Simulation summary

## CuAg2Zn9 [#2]
r²SCAN results
nearest neighbours (Cu–Zn): 2.47 Å
nearest neighbours (Zn–Zn): 2.51 Å
nearest neighbours (Ag–Zn): 2.68 Å

## NpAl3 [#221]
r²SCAN results
nearest neighbours (Np–Al): 3.02 Å

## Sr2BiRuO6 [P21/c]
r²SCAN results
nearest neighbours (Ru–O): 1.97 Å
nearest neighbours (Bi–O): 2.31 Å
nearest neighbours (Sr–O): 2.50 Å

## CaScAl4 [F-43m]
r²SCAN results
nearest neighbours (Al–Al): 2.73 Å
nearest neighbours (Ca–Al): 3.22 Å
nearest neighbours (Sc–Al): 3.22 Å

## Ag3Cd4 [Immm]
r²SCAN results
nearest neighbours (Ag–Cd): 2.91 Å

## TiNb2Mo5 [#139]
r²SCAN results
nearest neighbours (Mo–Mo): 2.76 Å
nearest neighbours (Nb–Mo): 2.76 Å
nearest neighbours (Ti–Mo): 2.76 Å

## RhBi4 [Ia-3d]
r²SCAN+rVV10 results
nearest neighbours (Rh–Bi): 2.84 Å

## C7H8BrCuNO [P-1]
r²SCAN+rVV10 results
nearest neighbours (H–C): 1.08 Å
nearest neighbours (N–C): 1.34 Å
nearest neighbours (C–O): 1.41 Å
nearest neighbours (Cu–O): 1.91 Å
nearest neighbours (Cu–Br): 2.37 Å

## La2IrPt3Ge4 [#115]
r²SCAN results
nearest neighbours (Pt–Ge): 2.50 Å
nearest neighbours (Ir–Ge): 2.54 Å
nearest neighbours (La–Pt): 3.29 Å

## BaIn6 [Cmcm]
r²SCAN results
nearest neighbours (In–In): 2.86 Å
nearest neighbours (Ba–In): 3.70 Å

## EuZrAs2 [#166]
r²SCAN results
nearest neighbours (Zr–As): 2.77 Å
nearest neighbours (Eu–As): 2.98 Å

## BaCa2SbAs [#99]
r²SCAN+rVV10 results
nearest neighbours (Ca–As): 2.81 Å
nearest neighbours (Ba–As): 3.11 Å
nearest neighbours (Ca–Sb): 3.25 Å

## SrHoIO6 [#163]
r²SCAN results
nearest neighbours (I–O): 1.88 Å
nearest neighbours (Ho–O): 2.25 Å
nearest neighbours (Sr–O): 2.55 Å

## Sc6Pd5Al [#65]
r²SCAN results
nearest neighbours (Sc–Pd): 2.71 Å
nearest neighbours (Sc–Al): 2.90 Å

## Cs2HfCl4F2 [#12]
r²SCAN+rVV10 results
nearest neighbours (Hf–F): 1.97 Å
nearest neighbours (Hf–Cl): 2.47 Å
nearest neighbours (Cs–F): 2.99 Å

## LaRhGa [#62]
r²SCAN results
nearest neighbours (Rh–Ga): 2.54 Å
nearest neighbours (La–Rh): 2.93 Å

## Hf3Au5 [#123]
r²SCAN results
nearest neighbours (Hf–Au): 2.88 Å

## SrCaMgAg [#216]
r²SCAN results
nearest neighbours (Ca–Mg): 3.41 Å
nearest neighbours (Sr–Ag): 3.41 Å
nearest neighbours (Sr–Mg): 3.41 Å

## RbLiNd2Se4 [#63]
r²SCAN+rVV10 results
nearest neighbours (Li–Se): 2.50 Å
nearest neighbours (Nd–Se): 2.93 Å
nearest neighbours (Rb–Se): 3.39 Å

## V2Co2Au [#127]
r²SCAN results
nearest neighbours (V–Co): 2.42 Å
nearest neighbours (Co–Au): 2.67 Å

## La20Cu9O40 [#2]
r²SCAN results
nearest neighbours (Cu–O): 1.82 Å
nearest neighbours (La–O): 2.31 Å

## Mn2ZnC [P63/mmc]
r²SCAN results
nearest neighbours (Mn–C): 1.98 Å
nearest neighbours (Mn–Zn): 2.69 Å

## Ba3V2N4 [Imma]
r²SCAN results
nearest neighbours (V–N): 1.83 Å
nearest neighbours (Ba–N): 2.77 Å

## NaBa2CeSe4 [P2/m]
r²SCAN+rVV10 results
nearest neighbours (Ce–Se): 2.98 Å
nearest neighbours (Na–Se): 3.06 Å
nearest neighbours (Ba–Se): 3.22 Å

## RbPu(CO3)2 [C2/c]
r²SCAN+U results
nearest neighbours (C–O): 1.27 Å
nearest neighbours (Pu–O): 2.38 Å
nearest neighbours (Rb–O): 2.93 Å

## Ba3GaSb3 [#62]
r²SCAN+rVV10 results
nearest neighbours (Ga–Sb): 2.74 Å
nearest neighbours (Ba–Sb): 3.37 Å

## SnSb2Te4 [#166]
r²SCAN+rVV10 results
nearest neighbours (Sb–Te): 3.00 Å
nearest neighbours (Sn–Te): 3.13 Å

## CaNi2P2 [P-3m1]
r²SCAN results
nearest neighbours (Ni–P): 2.19 Å
nearest neighbours (Ca–P): 2.89 Å

## CuPd3F9 [Cc]
r²SCAN+U results
nearest neighbours (Cu–F): 1.89 Å
nearest neighbours (Pd–F): 1.89 Å

## Sr2AuBi [#225]
r²SCAN+rVV10 results
nearest neighbours (Sr–Au): 3.43 Å
nearest neighbours (Sr–Bi): 3.43 Å

## MnTeBr [#59]
r²SCAN+rVV10 results
nearest neighbours (Mn–Br): 2.54 Å
nearest neighbours (Mn–Te): 2.77 Å

## MgRhIrSi [F-43m]
r²SCAN results
nearest neighbours (Mg–Ir): 2.58 Å
nearest neighbours (Mg–Rh): 2.58 Å
nearest neighbours (Rh–Si): 2.58 Å